{"compound": "Ruddlesden-Popper O4Sr2Ti", "space_group": "I4/mmm", "system": "at a pressure of 8 GPa", "method": "PBEsol", "orientationally averaged effective hole mass (harmonic average) [m_0]": 1.402}
{"compound": "LiCaAlAs2", "space_group": "Pmmm", "method": "PBE+SOC", "electronic density of states near the Fermi level (within about 0.2 eV) [states/eV per atom]": 0.450}
{"compound": "Co3Cu3Sb2", "space_group": "P-4m2", "method": "MACE-MPA-0 (machine-learned potential)", "remark": "without LO-TO splitting", "highest Γ-point phonon frequency [1/cm]": 199}
{"compound": "ordered In0.75Al0.25N", "space_group": "R3m", "system": "keeping the In3GaN4 lattice", "method": "PBEsol", "bulk elastic modulus [GPa]": 136}
{"compound": "GeSe", "system": "2D sheet, uniaxial strain εxx = +1.2%, x ∥ shortest lattice vector", "method": "PBEsol", "remark": "without LO-TO splitting", "highest Γ-point phonon frequency [1/cm]": 240}
{"compound": "Ga3Al2P2Sb3", "space_group": "Cm", "method": "PBE0@PBE", "computed bandgap energy [eV]": 1.65}
{"compound": "In3AlO6", "space_group": "R3", "method": "PBE", "remark": "doubtful", "orientationally averaged effective hole mass (harmonic average) [m_0]": 2.662}
{"compound": "I2SSb2Se", "system": "2D sheet, biaxial strain ε∥ = +3%", "method": "r2SCAN+D3(BJ)", "electron affinity [eV]": 4.48}
{"compound": "ordered W0.5Mo0.5Se0.25Te1.75", "space_group": "Pm", "method": "PBE+D3(BJ)", "electronic density of states near the Fermi level (within about 0.4 eV) [states/eV per atom]": 0.321}
{"compound": "InAl2Bi3", "space_group": "P3m1", "method": "PBE", "bulk elastic modulus [GPa]": 36}
{"compound": "CaMg4Y", "space_group": "P-6m2", "system": "under biaxial strain of -1.6% in the (0001) plane", "method": "PET-OMat-S (machine-learned potential)", "energy difference ΔE with respect to the unstrained lattice [meV atom⁻¹]": 3.369, "average of the two in-plane principal stresses (tension taken as positive) [GPa]": -1.301}
{"compound": "ScInN2", "space_group": "Pm", "method": "PET-OMat-S (machine-learned potential)", "average volume per atom [A^3/atom]": 12.3}